First-principles data

Calculations on hexagonal ordered W<sub>0.5</sub>Mo<sub>0.5</sub>Te<sub>2</sub> in P-6m2 with DFT-PBE yield a conduction-band effective mass of 0.46 m0.

With DFT-PBEsol, we obtain for YIn3O6 in R3 a conduction-band effective mass of 0.25 m0.

With PBE+D3, we obtain for Ruddlesden-Popper Sr2SnO4 in I4/mmm (+1% biaxial strain in the (100) plane) a conduction-band effective mass of 0.36 m0.

Calculations on monoclinic ordered Mg<sub>0.5</sub>Zn<sub>0.5</sub>O in Cm (+2% biaxial strain in (100), no Poisson relaxation) with DFT-r2SCAN yield a conduction-band effective mass of 0.29 m0.